| Compound | Symmetry | System | Functional | Result |
|---|---|---|---|---|
| La₂₆As₁₃Te₁₁Br₂ | P1 | dopants on mutually distant sites | r2SCAN | density of states within about 0.4 eV of the Fermi level 0.501 states/eV per atom; interaction energy of the pair (negative for attraction) -0.003 eV |
| Ag₁₂CuIn₃ | P4/mmm | neutral V_In center (site 1 of 2), 32-atom simulation cell | HSE06 | density of states within about 0.4 eV of the Fermi level 0.253 states/eV per atom |
| TaHf₂S₄TeSe | Cm | - | MS0 | density of states within about 0.4 eV of the Fermi level 0.450 states/eV per atom |
| LaSc₃Al₈ | P3m1 | neutral La_Sc center (next to 12 Al, 3 La and 1 Sc), 36-atom simulation cell | optB86b-vdW | density of states within about 0.4 eV of the Fermi level 0.579 states/eV per atom |